DFT results

Compound & Space group & Method & B$_0$ [GPa] \\
\hline
GaLaMgCa & #216 & PET-OMat-S (machine-learned potential) & 36 \\
SrCaICl$_3$ & #160 & DFT (PBEsol) & 20 \\
V$_4$Si$_3$Ge & #146 & hybrid DFT (HSE06) & 195 \\
CoC2N2S2 & P-1 & r2SCAN+rVV10 & 30 \\
Cd$_5$S$_4$Te & #160 & MACE-MPA-0 (machine-learned potential) & 45 \\
Ga$_2$ScY & #38 & SevenNet-0 (machine-learned potential) & 67 \\
AuCs$_5$O$_2$S & #123 & DFT-LDA & 27 \\
Sr2SbI & R-3m & DFT (r2SCAN) & 24 \\